{"formula": "LaO₃Y", "sg": "P2₁/m", "case": "(010)-oriented surface, film 5.7 angstroms in thickness", "xc": "PBE0@PBE", "IP [eV]": 5.45}
{"formula": "YNi2B2C", "sg": "I4/mmm", "case": "(100) surface, 3.5 Å film", "xc": "RPBE", "electronic DOS in a window of about ±0.2 eV centered on the Fermi energy [states/eV per atom]": 0.516}